Simulation summary

| Crystal | Space group | Case | Theory | Remark | Highest phonon wavenumber at q = 0 (without LO–TO splitting) [cm⁻¹] |
|---|---|---|---|---|---|
| ScZrN2 | P4/mmm | -1.5% uniaxial deformation along [110], cell otherwise fixed | DFT-HSE06 | without LO-TO splitting | 561 |
| CdGaAlSSe3 | P1 | biaxial ε∥ = +2%, (001) plane | DFT-r2SCAN | without LO-TO splitting | 411 |
| NaYO2 | P63/mmc | -2% strain applied along the [11-20] axis | DFT-PBEsol | without LO-TO splitting | 527 |
| Cd3Te2Cl2 | I213 | - | DFT-PBEsol | without LO-TO splitting | 194 |
| CdCuOS | P4/nmm | biaxial ε∥ = -0.75%, (100) plane | DFT-r2SCAN | without LO-TO splitting | 599 |
| V2NbNi | P4/mmm | - | DFT-PBEsol | without LO-TO splitting | 254 |
| Li3NbSeTe3 | R3m | - | PET-OMat-S (machine-learned potential) | without LO-TO splitting | 301 |
| In4GaPAs4 | Imm2 | -0.8% uniaxial strain along [010] | DFT-r2SCAN | without LO-TO splitting | 320 |